Computed values

Within r2SCAN, the (310) surface of NiCoRh4O8 (space group F-43m) is found to have an IP of 5.09 eV.